Computed values

r2SCAN on HSE06 geometries predicts that the N(P)–V(Ga) complex in GaP (gallium phosphide) (charge -1, spin 1, about C3v symmetry, nucleus: P with 4 Ga at 2.36 to 2.37 Å, 3.92 Å from the atom with the most spin, mean of 3 alike) (remark: the isotropic part lacks core polarization) has an A_iso(³¹P) of 14.4 MHz and an axial hyperfine parameter b of phosphorus-31 (with A∥ = a + 2b) of 6.57 MHz.
PBEsol on r2SCAN+rVV10 geometries predicts that V_O at the 180° domain wall parallel to (100) in the polar orthorhombic Pca2₁ phase of HfO2 (defect of charge +1 at the 3-coordinated O site (0.25, 0.75, 0.25) in paraelectric parent coordinates, one per 51 Å² of wall, tetragonal pattern unreversed, polar layers unshifted, oxygen staying within its cation tetrahedron as the wall advances) (remark: not checked against measurements; depends on the cell's width) has a DW migration barrier, defect-free, same wall area of 0.320 eV.
RPBE on rescaled rev-vdW-DF2 geometries gives an atomic O adlayer on the Si/Ti-terminated TiSi(210) surface (axes b < c < a, 10.3 O atoms/nm²) (remark: the same calculation in rev-vdW-DF2 missed its lab check on pure metals) a mean adsorption energy per adsorbed O atom with respect to gaseous H2O minus H2, negative = exothermic of -1.04 eV.
LAK on r2SCAN geometries gives MgZnO2:Nb (Pmc2₁, No. 26) with Nb substituting for 3.12% of the Zn (6.6×10²⁰ cm⁻³) (periodically doped ordered alloy, neutral impurities, r2SCAN cell parameters from before doping, excluding SOC) (remark: not checked against measurements) a penetration of the Fermi level into the conduction band of 0.723 eV.